First-principles data

## monoclinic HfO2, S-for-O substitution neighboring a Cu interstitial defect (S_O–Cu_i), charge 0, spin 1/2, on the O site with 3 Hf at a mean 2.08 Å, about C1 symmetry, nucleus: S with 1 Cu at 2.20 Å and 3 Hf at 2.42 to 2.54 Å, part of the defect, 2.2 Å from the atom with the most spin
DD-PBE0 on HSE06 geometries results
remark: this charge is never the stable one; the isotropic part lacks core polarization
isotropic hyperfine parameter a for ³³S: 2.54 MHz
³³S anisotropic hf interaction constant b (A_parallel = a_iso + 2b): 0.78 MHz

## alpha-quartz SiO2 (P3221), Al on Si's site next to S on O's site, charge +2, spin 1/2, about C1 symmetry, nucleus: S with 1 O at 1.58 Å and 1 Si at 2.35 Å, part of the defect and with the most spin
r2SCAN on HSE06 geometries results
remark: the isotropic part lacks core polarization
isotropic hyperfine parameter a for ³³S: 72.9 MHz
³³S anisotropic hf interaction constant b (A_parallel = a_iso + 2b): 78.4 MHz